At the r2SCAN+rVV10//rev-vdW-DF2 level, the reaction Ru(hfac)2(CO)2* → Ru(CF3C(O)CC(CF3)O)(hfac)(CO)2* + H* on Ru(0001) precovered with 13.2 Al per nm² (1.59 nm² cell, hfac: hexafluoroacetylacetonate) (remark: the same calculation in rev-vdW-DF2 missed its lab check on clean surfaces' barriers; the barrier may be too high, as the path starts above the reactants' lowest state; the surface itself rearranges; the layer rearranges into a higher form than its reference, and a lower one may exist; the search may have missed a lower arrangement of the layer) shows an energy of the transition state relative to the gas-phase reactant of -1.60 eV.

According to PBEsol ΔSCF on r2SCAN+rVV10 geometries, a Cl atom (in Cl2Zr; bonded to Zr) of the adsorbed product of the step O-H* + O-ZrCl3* → (O)2ZrCl2* + HCl (earlier: ZrCl4 binds at O-H and loses Cl as HCl) on non-crystalline InGaZnO4 carrying 6.9 OH per nm² of surface (coverage 0.86 × 10¹⁴ cm⁻²) (remark: not checked against measurements; one small patch, and a learned potential made the glass; the surface is metastable, as it has a lower form; the product may have lower forms) has a core-level Cl 2p3/2 binding-energy shift (relative to Cl bonded to Zr in gaseous ZrCl4) of -3.32 eV.

According to HSE06 (partly with r2SCAN force constants) + T-matrix and Boltzmann transport, B replacing O in MgO (#225) (neutral defect with 3 unpaired electrons, concentration 1 × 10²⁰ cm⁻³) (remark: the same calculation in r2SCAN missed its lab check; leaves out scattering by the defect's spin or reorientation) has a lattice thermal conductivity at 300 K (with only the defect's mass change) of 54.5 W/(m K) and a lattice thermal conductivity at 300 K (with only the defect's force-constant change) of 46.9 W/(m K).

According to r2SCAN ΔSCF on r2SCAN+rVV10 geometries, a Ti atom (bonded to 4 I, and to 3 O of the surface) of intact adsorbed TiI4 on bare α-Al2O3(0001) (coverage 0.73 per nm²) (remark: not checked against measurements; partly dissociated, with a bond stretched by over 18%; at best metastable, as a reacted form is lower; less sure for a transition metal in a compound) has an initial-state part of the Ti 2p3/2 shift (relative to Ti bonded to 4 I in gaseous titanium tetraiodide) of 0.59 eV.

According to HSE06 on r2SCAN geometries, an O atom (bonded to 2 In and 1 Ga; 2.52 Å from the defect) at an O vacancy holding two H (charge 0; as two H on metals; the missing O was bonded to 1 In, 2 Ga and 1 Zn; nearest metals Ga at 2.0 Å, Ga at 2.2 Å, In at 2.3 Å, Zn at 2.8 Å and Ga at 3.4 Å) in a-InGaZnO (In:Ga:Zn = 2:3:1) (remark: such values missed their lab check; a learned potential made the glass) has a quadrupole coupling C_Q of ¹⁷O of 3.55 MHz.

At the HSE06 level, W replacing Hf in polar orthorhombic HfO2 (#29) (charge +1, spin 1/2, about C1 symmetry, nucleus: Hf with 7 O at 2.03 to 2.26 Å, 3.48 Å from the atom with the most spin) (remark: the electron may be partly the host's own) shows a net spin on the atom (in its Voronoi cell) of 0.002 electrons and a net d spin on the atom (in its PAW sphere) of 0.002 electrons.

According to PBEsol + harmonic transition-state theory on rescaled r2SCAN geometries and vibrations, I(i) diffusion in RhAl (#221) (remark: not checked against measurements; the small cell strains the interstitial, raising its energy; the small cell strains the saddle, raising its energy; most of the impurity would be trapped at vacancies, so a measured diffusivity would be lower) has a log10 of the diffusivity in m²/s (100 °C) of -17.0, a log10 of the diffusivity in m²/s (400 °C) of -12.6, a log10 of the diffusivity in m²/s (800 °C) of -10.6, an activation energy of diffusion (Arrhenius slope at 400 °C) of 0.73 eV and a log10 of the diffusion prefactor D0 in m²/s (400 °C) of -7.2.

At the PBE0-D3(BJ) on r2SCAN+rVV10 geometries level, the reaction Si-O + H2S → Si-SH + H-O of one molecule with one Si-O bond in fluorinated silica glass (SiOF) at 7 at.% F (simulated as Si36F8O68) (on average for 3 bonds taken as representative) (remark: the same calculation in r2SCAN+rVV10 missed its lab check on reaction energies; the glass is a bond-switching model; at some sites the attacked bond doesn't fully break) shows a reaction energy (from the free gas and the empty glass, negative if favourable) of 1.21 eV.

At the rev-vdW-DF2 level, Ru(CO)4 adsorbed on Ru-precovered (22.3 nm⁻²) Al-terminated RuAl(100) (supercell area of 1.07 nm²) (remark: the program warned about an electronic state; the layer rearranges into a lower form than its reference; it may split as it lands; the layer has a lower arrangement that the search missed; the layer is metastable) shows a shortest bond from adsorbate Ru to surface Ru of 2.70 Å, a shortest bond from adsorbate C to surface Ru of 2.00 Å, a shortest bond from adsorbate O to surface Ru of 2.17 Å, a longest Ru-C bond length within the adsorbate of 2.03 Å and a longest C-O bond length within the adsorbate of 1.29 Å.

At the HSE06 level, P replacing N next to a Be interstitial in wurtzite GaN (charge +1, spin 1/2, about Cs symmetry, nucleus: Ga with 4 N at 1.93 to 2.02 Å, 3.74 Å from the atom with the most spin, mean of 2 alike) (remark: this charge is never the stable one; the isotropic part lacks core polarization) shows a principal ⁶⁹Ga hyperfine value (smallest in size) of 57.3 MHz, a principal ⁶⁹Ga hyperfine value (middle in size) of 57.5 MHz and a principal ⁶⁹Ga hyperfine value (largest in size) of 64.5 MHz.

According to G0W0 from r2SCAN + r2SCAN relaxation energies, Nb replacing In in ordered In0.25Al0.75As (#215) (alloy with an ordered atomic arrangement) (remark: less sure for a partly filled d or f shell; a charge may not be stable; not converged with the cell's size; not checked against measurements) has a transition level above valence band (+2/+1) of 0.40 eV.

According to HSE06, W on Sn's site in rutile SnO2 (P42/mnm) (charge +1, spin 1/2, about D2h symmetry, nucleus: O with 1 W at 1.99 Å and 2 Sn at 2.10 to 2.11 Å, 1.99 Å from the atom with the most spin, mean of 4 alike) (remark: sensitive to the k-mesh) has a principal ¹⁷O hyperfine value (smallest in size) of -3.30 MHz, a principal ¹⁷O hyperfine value (middle in size) of 4.44 MHz, a principal ¹⁷O hyperfine value (largest in size) of 6.59 MHz and a core-polarization part of the isotropic ¹⁷O hyperfine coupling of -1.00 MHz.

At the r²SCAN level, an O atom (bonded to 2 In, 1 Ga and 1 Zn; 3.11 Å from the defect) at an O vacancy holding one H (charge -1; as H on metal; the missing O was bonded to 4 In; nearest metals In at 1.5 Å, In at 2.1 Å, In at 2.2 Å, In at 2.5 Å and Zn at 3.7 Å) in a-InGaZnO (In:Ga:Zn = 5:1:6) (remark: such values missed their lab check; a learned potential made the glass; it may ionize in a larger cell; metals trap two of the electrons, and in HSE06 such forms are almost never as stable as charge +1) shows a quadrupole coupling C_Q of ¹⁷O of 2.50 MHz and a field-gradient asymmetry η of 0.57.

According to LAK + Landauer transport, the fcc Ir Σ9 (221)[1-10] symmetrical tilt grain boundary containing W (substitutional solute on the Ir site, 1.13 atoms nm⁻²) (remark: the same calculation in r2SCAN missed its lab check on pure metals' clean boundaries; may not be converged) has a specific resistance added to the clean boundary's of 0.058 fΩ m², a specific resistance of 0.732 fΩ m², a mean electron reflection probability of 58.5 % and a Landauer conductance per area of 0.7989 ×10¹⁵ S/m².

At the r2SCAN with a full core hole level, an O atom (neighbours Ga at 1.87 Å (which has 4 O), Ga at 1.91 Å (4 O), Ga at 1.93 Å (4 O); 1.81 Å from the defect) at an O vacancy (charge +2; the missing O was bonded to 2 Ga and 2 Zn; nearest metals Ga at 2.2 Å, Ga at 2.4 Å, Zn at 2.5 Å, Zn at 2.7 Å and Ga at 3.0 Å) in amorphous Ga-Zn oxide (Ga:Zn = 5:1) (remark: such values missed their lab check; a learned potential made the glass; includes a lasting rearrangement of the glass) shows a shift of the onset of the O K-edge absorption (relative to the same atom without the defect) of 0.36 eV and a shift of the centroid of the O K-edge absorption (relative to the same atom without the defect) of -0.61 eV.

According to RPBE ΔSCF on r2SCAN+rVV10 geometries, a surface Ta atom (bonded to 3 N, and to Mo and Cl of the adsorbate; level with the adsorbate-free surface's top heavy atom) beside reacted MoO2Cl2 (split into ClMo (on Ta), 2 × O (on Ta) and Cl (on Ta)) on bare θ-TaN(0001), ending in Ta (coverage 1.12 × 10¹⁴ cm⁻²) (remark: its lab check passed, but had no case like this; the surface is metastable, as it has a lower form; its calibration, in a metal, may not carry over; other products may be lower) has a core-level Ta 4f7/2 binding energy (from the Fermi level, calibrated to one measured line) of 22.45 eV.